Compound & System & Method & Remark & Ionisation energy [eV] \\
\hline
WMo3S8 & sheet, +4.5% uniaxial strain along a shortest lattice vector, other dimensions held & PBE & - & 5.71 \\
PtSnSe$_4$ & sheet, +2% biaxial strain in its plane & LDA & - & 5.85 \\
Sc$_2$SeTe$_2$ & sheet, +1% uniaxial strain in its plane, at right angles to a shortest lattice vector & r2SCAN & - & 5.69 \\
B$_2$PN & sheet, -0.8% uniaxial strain along a shortest lattice vector & LAK & - & 4.92 \\
SnPbS$_2$ & sheet, +1.5% biaxial strain in its plane & HSE06@PBE & doubtful & 5.24 \\
BiSbTe3 & sheet, +0.8% biaxial strain in its plane & LDA & - & 5.38 \\
PbO & sheet & PBE & - & 4.66 \\
MoSe2 & sheet, +1% biaxial strain in its plane & LAK & - & 5.61 \\
Sc$_5$BiSe$_2$Te$_7$ & sheet & LAK & doubtful & 5.94 \\
SnPtSSe3 & sheet & PBE & doubtful & 5.46 \\
Sb$_2$Se$_2$Te & sheet, -0.8% biaxial strain in its plane & LDA & doubtful & 5.55 \\
WSeTe & sheet & r²SCAN+SOC & doubtful & 5.26 \\
ordered PbS$_{0.5}$Se$_{0.5}$ & sheet & PBE & doubtful & 4.32 \\
AlN (aluminium nitride) & sheet & LDA & - & 5.64 \\
GaTe (gallium monotelluride) & sheet & SCAN & - & 5.47 \\
InS & sheet, on the lattice of InSe & PBE & - & 5.69 \\
GeInSbSe$_4$ & sheet & PBE & - & 5.39 \\
SnSSe & sheet, +3% biaxial strain in its plane & PBE+D3(BJ) & - & 6.35 \\
Bi$_2$Se$_3$ (dibismuth triselenide) & sheet & HSE06 & - & 6.43 \\
PtSe2 & sheet, +4.8% biaxial strain in its plane & PBEsol & - & 5.59 \\
ordered Sb$_2$S$_{1.5}$Se$_{0.5}$Te & sheet, +2.4% uniaxial strain in its plane, at right angles to a shortest lattice vector, other dimensions held & HSE06@PBE & doubtful & 5.40 \\
InBi$_2$SbSe$_6$ & sheet & HSE06@PBE & doubtful & 5.78 \\
ordered BiSbSe$_{1.5}$Te$_{1.5}$ & sheet & PBE & doubtful & 5.69 \\
SnS$_2$ (stannic sulfide) & sheet & HSE06 & - & 6.87 \\
ordered PdTe$_{0.5}$Se$_{0.5}$S & sheet, -1% biaxial strain in its plane & PBEsol & doubtful & 5.26 \\
SnTiS$_4$ & sheet, +3% biaxial strain in its plane & r2SCAN & - & 6.93 \\
MoTiWS$_6$ & sheet, -0.5% uniaxial strain in its plane, at right angles to a shortest lattice vector & optB86b-vdW & - & 6.27 \\
Pb4Te3Se & sheet & HSEsol & doubtful & 5.05 \\
TiSe2 & sheet, on the lattice of HfSe2 & PBEsol & - & 5.44 \\
TiS$_2$ (titanium disulphide) & sheet & r2SCAN & - & 6.11 \\
GeSb$_2$Te$_4$ (GST-124) & sheet, -2% biaxial strain in its plane & rSCAN & doubtful & 4.55 \\
Sb$_2$SeTe$_2$ & sheet, +1.5% uniaxial strain along a shortest lattice vector & PBE0@PBE & doubtful & 5.55 \\